PET-OMAD-S (machine-learned potential) gives tetragonal SnGeAs2 [I-42d] (remark: doubtful: it relaxed to a cell whose proportions differ from the given one's by over 8%) a volume of 25.1 Å³ per atom.